First-principles data

r2SCAN predicts that interstitial N at the coincidence interface of tetragonal MoSi2(110) with N-terminated TiN(111) (solute coverage 1 atom per 0.71 nm², 4:9 coincidence cell, 0.1° rotation, TiN strained 0.9% and 0.6%) (remark: not checked against measurements; an idealized interface, with no sites tried inside the TiN; the fracture surfaces are metastable) has an EFS^seg, bulk MoSi2 interstitial site to TiN fracture surface (negative if bound) of -2.45 eV. r2SCAN gives interstitial O at the coincidence interface of tetragonal MoSi2(110) with Ti(0001) (one impurity atom per 0.71 nm², near-coincidence match of 4:9 surface cells, in-plane rotation 0.1°, misfit accommodated by straining the titanium 2.8% and 2.5%) (remark: not checked against measurements; an idealized interface, with no sites tried inside the Ti; the conductor would break within itself first) a free-surface segregation energy from an interstitial site in bulk MoSi2 (negative if bound) (solute on the Ti fracture surface) of -7.36 eV. r2SCAN gives interstitial O at the coincidence interface of tetragonal MoSi2(110) with Ru(0001) (one impurity atom per 1.24 nm², near-coincidence match of 7:19 surface cells, in-plane rotation 4.2°, misfit accommodated by straining the ruthenium 1.6% and 1.3%) (remark: not checked against measurements; an idealized interface, with no sites tried inside the Ru; the conductor would break within itself first) an E_seg,FS (interstitial site in bulk MoSi2, solute on the MoSi2 fracture surface, negative if favourable) of -4.74 eV.